Computed values

Crystal; Symmetry; System; Theory; Remark; Result
Y2Hf2O7; Ama2; (110) surface, against: InP; band alignment (HSE06, as a correction to r2SCAN); -; "ΔEc relative to InP (HSE06) 2.37 eV; HSE06 hole injection barrier from InP 1.82 eV; HSE06 limiting barrier height from InP at the most stable surface 1.82 eV"
KC7Bi3; No. 175; -; r2SCAN+rVV10; -; magnetic moment per atom 0.0 μ_B/atom
Sb2O3; Fd-3m; -; DFT-r2SCAN; -; magnetic moment per atom 0.0 μ_B/atom
PtSc4Sb4; No. 215; -; DFT-r2SCAN; -; volume per atom 25 Å³/atom
Sn3Ta2Ti4C4; No. 187; -; DFT-r2SCAN; -; volume per atom 14 Å³/atom
Sc3SbS3; No. 214; (100) slab; DFT-r2SCAN; -; surface energy 0.5 J/m^2
Cu13O7; No. 12; -; r2SCAN+U+rVV10; the magnetic order is undecided; "largest site-resolved magnetic moment 0.48 μ_B; Js 0.04 T; magnetic energy difference ΔE = E_other − EFM (lowest-energy other order) 0.0 meV per magnetic atom"
rhodium phosphate; No. 62; -; TASK; -; theoretical energy gap 1.3 eV